Formula & Case & Method & Remark & Length of the new O-H bond in the product [Å] \\
\hline
a-SiO$_2$ surface at a coverage of 4.1 F nm⁻² & etch step (*O)SiF3 + HCl(g) → *OH + SiClF3(g) (HCl breaking the last Si-O back bond; once the site has reacted with 2 HF), Si site, reactant r(Si-F) = 1.56, 1.57, 1.57 Å and r(Si-O) = 1.60 Å, rupture of the 1.60 Å bond, A$_{cell}$ = 1.45 nm² & r2SCAN+rVV10 & one patch of a glass that a learned potential made; one site of one small amorphous model; the surface is metastable, as it has a lower form & 0.97 \\